{"compound": "PbHg₄Te₃Se₂", "space_group": "C2/m", "method": "r²SCAN", "average nearest-neighbor distance at the 6-coordinate Hg site [Å]": 3.006}
{"compound": "InAl₃N₂As₂", "space_group": "P3m1", "system": "ε_biax = +1% in the (112̄0) plane, all other strains zero", "method": "r²SCAN", "electronic density of states near the Fermi level (within about 0.2 eV) [states/eV per atom]": 0.058, "energy relative to the unstrained structure [meV/atom]": 2.606, "average in-plane stress (tensile positive) [GPa]": 2.319}
{"compound": "GeAs₂Te₄", "space_group": "R3̄m", "method": "LDA", "remark": "without LO-TO splitting", "highest optical phonon frequency at Γ [cm-1]": 199}
{"compound": "BaMg₂AgZn", "space_group": "I4mm", "method": "GGA-PBEsol", "electronic density of states near the Fermi level (within about 0.2 eV) [states/eV per atom]": 0.701, "Voigt–Reuss–Hill shear modulus [GPa]": 10.01, "VRH-averaged elastic modulus E [GPa]": 27.60, "elastic constant C11 [GPa]": 42.06, "elastic constant C12 [GPa]": 35.67, "elastic constant C13 [GPa]": 34.38}
{"compound": "ordered Mg₀.₅Cd₀.₅O", "space_group": "R3̄m", "system": "ε_biax = +2% in the (0001) plane, all other strains zero", "method": "DD-PBE0", "calculated E_g [eV]": 3.0}
{"compound": "Li₂GaF₅", "space_group": "P4/mmm", "method": "HSE06", "formation energy from the elements [eV/atom]": -2.6}
{"compound": "AcCuF₆", "space_group": "C2/m", "system": "P = 7.5 GPa", "method": "GGA-PBEsol", "average volume per atom [Å³/atom]": 12}
{"compound": "Y2HfIn3", "space_group": "P4/mmm", "system": "on the lattice of Sc2HfIn3", "method": "GGA-PBEsol", "bulk resistivity at room temperature [μΩ-cm]": 24}
{"compound": "C49 TiSi2", "space_group": "Cmcm", "system": "+4.5% uniaxial strain along [001], other dimensions held", "method": "HSE06", "lowest zone-center optical phonon frequency (negative if imaginary) [cm-1]": 185.8}
{"compound": "BaZrN₂", "space_group": "P4/nmm", "method": "PET-OMAD-S (machine-learned potential)", "formation energy from the elements [eV/atom]": -1.4}
{"compound": "NaAg₃HfS₄", "space_group": "P4̄3m", "method": "r²SCAN", "orientationally averaged electronic relative permittivity ε_r,∞": 4.634, "zero-frequency electronic refractive index (directional average)": 2.153, "birefringence Δn (n_e − n_o)": 0.000}
{"compound": "YRhCoP₂", "space_group": "I4̄m2", "method": "LDA", "remark": "not the ground state", "average volume per atom [Å³/atom]": 14}
{"compound": "RbMgAgTe₂", "space_group": "I4̄m2", "method": "PET-OMAD-S+D3(BJ) (machine-learned potential)", "bulk modulus K [GPa]": 30}
{"compound": "ordered W₀.₅Mo₀.₅S₂", "space_group": "P6̄m2", "system": "uniaxial strain ε = -1% along [112̄0]", "method": "PET-OMAD-S+D3(BJ) (machine-learned potential)", "energy relative to the unstrained structure [meV/atom]": 1.166, "uniaxial stress σ (positive in tension) [GPa]": -2.342}
{"compound": "niobium diphosphide", "space_group": "C2/m", "system": "uniaxial strain ε = +2.4% along [010]", "method": "PET-OMat-S (machine-learned potential)", "energy relative to the unstrained structure [meV/atom]": 5.244, "uniaxial stress σ (positive in tension) [GPa]": 4.022}
{"compound": "dibarium stannate", "space_group": "Pbam", "lab value": "Ba2SnO4 (I4/mmm): density 6.4 g/cm³ (nanostructure, experimental, nanocrystalline powder, hydrostatic in toluene)", "method": "r²SCAN", "unit-cell edge length a [Å]": 6.467, "lattice parameter b [Å]": 10.58, "c lattice constant [Å]": 3.449, "ρ [g cm⁻³]": 6.438, "average nearest-neighbour interatomic distance [Å]": 2.251, "average distance from Ba to its 7 nearest neighbors [Å]": 2.734}